{"formula": "BaLa₃As₃S", "sg": "P4/mmm, no. 123", "xc": "DFT (r2SCAN)", "net magnetic moment μ [μB/atom]": 0.00}
{"formula": "Mg2V5O8", "sg": "P42/mmc", "xc": "r2SCAN+U", "rigidity modulus [GPa]": 110, "tensile modulus [GPa]": 277}
{"formula": "Y₃MgSn₂", "sg": "P4̄m2, no. 115", "xc": "DFT (r2SCAN)", "net magnetic moment μ [μB/atom]": 0.37}
{"formula": "Mn₂CoAl", "sg": "F4̄3m, no. 216", "case": "(110) surface plane", "xc": "DFT (r2SCAN)", "workfunction [eV]": 4.77}